1. imidazole adsorbed on Si0.5Ge0.5(100)-(2×1), with one H on each dimer atom, non-dissociative adsorption, θ = 0.82 nm⁻²: r²SCAN+rVV10 (remark: one random arrangement of the alloy) shortest nonbonded distance from adsorbate H to surface H 1.97 Å